First-principles data

triclinic ordered ZnSnAsP0.5Sb0.5 (space group P1, triclinic) by DFT-HSE06 (remark: doubtful: it includes the strain energy of another functional's geometry) -> enthalpy of mixing ΔH_mix from the C2 end members Zn2Sn2As3Sb and Zn2Sn2P3Sb -3.763 meV atom⁻¹